DFT results

[r2SCAN] In5CP2N2 (C2/m): atomic volume = 16.2 Å³ per atom
[PET-OMat-S (machine-learned potential)] double perovskite strontium aluminum niobate, As-on-Nb substitution, on 1 of 4 sublattice sites: substitution energy E_sub = 5.33 eV
[LDA] Mg2GeSiN4 (I-4): calculated energy gap = 3.44 eV
[LDA] Ti6Pb2O (P-3m1), (10-10) facet, 20.6 Å thin film: vacuum work function = 4.24 eV
[HSE06] RhAsTe (P213), (001) surface, 12.3 Å film: calculated energy gap = 0.57 eV
[r2SCAN+SOC] Sn3GeSi2 (Cm), neutral Sn-on-Ge antisite, 36-atom cell, from the pure elements (remark: doubtful: it includes the strain energy of another functional's geometry): E_form = 0.07 eV
[AM05] HgZn2SSe2 (Pm), neutral O interstitial, 24-atom cell, μi = μi(pure element) (remark: doubtful: it includes the strain energy of another functional's geometry): E_form = 0.45 eV
[HSE06] SnGeSe3 (P21/c), neutral Ge vacancy, 40 atoms/cell: calculated maximum gap around the Fermi energy = 1.053 eV, calculated E_LUMO − E_HOMO = 1.053 eV
[r2SCAN] Ca4GeSe5 (I4) (remark: doubtful): me* = 0.45 m0
[r2SCAN+SOC] Ag5BiTe6 (C2/m) (remark: doubtful: it includes the strain energy of another functional's geometry): E_form = -0.05 eV per atom
[PBEsol] bcc chromium, (311) facet, 3.8 Å thin film (remark: doubtful): surface formation energy = 3.61 J m-2 [expt.: Cr (Im-3m): mean surface energy 2.3 J/m² (solid-vapor, at the melting point)]
[HSE06] manganese distannide (MnSn2) (I4/mcm), Ca-on-Mn substitution, dopant: Ca, 25%: DOS within ~0.4 eV of EF = 0.436 states/eV per atom, spin polarization near EF = -25.49 %, total spin moment per cell = 11.48 Bohr magnetons, maximum spin magnetic moment on a single atom = 4.481 Bohr magnetons
[r2SCAN] V4CrMn (P4/mmm): DOS within ~0.4 eV of EF = 0.844 states/eV per atom
[LDA] Al (Fm-3m), Ta substituting for Al, 6.25% Ta: DOS within ~0.4 eV of EF = 0.448 states/eV per atom
[r2SCAN] RhPd4Cu5 (P4/mmm), neutral Cu-on-Pd antisite (site 1 of 2), 40-atom cell, from the pure elements: E_form = 0.14 eV
[BLYP] SrZn2InGa (Imm2), (100) facet, 8.7 Å thin film: DOS within ~0.2 eV of EF = 0.443 states/eV per atom
[LDA] CrNi4 (I4/m): atomic volume = 10.1 Å³ per atom
[TM] Ta4Pt (I4/m), (100) surface, 3.5 Å film: DOS within ~0.2 eV of EF = 0.864 states/eV per atom
[r2SCAN+rVV10] Nb4NiAs (P4/mcc), neutral As antisite on the Ni site, 24 atoms/cell: DOS within ~0.4 eV of EF = 0.748 states/eV per atom
[r2SCAN] Rh4CoNi5 (C2/m), (100) facet, 19.1 Å thin film: DOS within ~0.2 eV of EF = 0.894 states/eV per atom, spin polarization near EF = -55.99 %, maximum spin magnetic moment on a single atom = 2.215 Bohr magnetons
[r2SCAN-L] ZrAuGa2 (P4/mmm): DOS within ~0.4 eV of EF = 0.386 states/eV per atom
[GAM] Ti3Au5 (P4/mmm), (110) facet, 12.0 Å thin film: DOS within ~0.2 eV of EF = 0.857 states/eV per atom, spin polarization near EF = 1.54 %, maximum spin magnetic moment on a single atom = 1.207 Bohr magnetons
[MGGAC] SrGe2As2 (R-3m), sheet, 1 layer thick: electron affinity (EA) = 3.76 eV
[r2SCAN+SOC] Ta2Mo3CrC6 (P3m1): DOS within ~0.4 eV of EF = 0.424 states/eV per atom